Simulation summary

Calculations on LaRhTe in F-43m with r²SCAN+rVV10 yield a rms displacement along one axis at 298 K (La) of 0.081 Å, a rms displacement along one axis at 298 K (Rh) of 0.122 Å and a rms displacement along one axis at 298 K (Te) of 0.084 Å.

Calculations on wurtzite copper(I) iodide with r²SCAN+rVV10 yield a rms displacement along one axis at 298 K (Cu) of 0.154 Å and a rms displacement along one axis at 298 K (I) of 0.122 Å.

Calculations on Sn2P2S6 in Pc with r²SCAN+rVV10 yield a rms displacement along one axis at 298 K (Sn) of 0.151 Å, a rms displacement along one axis at 298 K (P) of 0.109 Å and a rms displacement along one axis at 298 K (S) of 0.129 Å.

With DFT (r2SCAN), we obtain for ZnMnGa4S8 in P-4 a rms displacement along one axis at 298 K (Zn) of 0.107 Å, a rms displacement along one axis at 298 K (Mn) of 0.109 Å, a rms displacement along one axis at 298 K (Ga) of 0.097 Å and a rms displacement along one axis at 298 K (S) of 0.099 Å.